First-principles data

| Crystal | Space group | Case | Method | Lowest optical phonon at the zone centre (negative if imaginary) [cm⁻¹] |
|---|---|---|---|---|
| Pb₂SnTiO₆ | Pmm2, #25 | - | SevenNet-0 (machine-learned potential) | -27.24 |
| Ga₂AlP₃ | P3m1, #156 | +2.4% equibiaxial strain in (0001) | MACE-MPA-0+D3(BJ) (machine-learned potential) | 49.69 |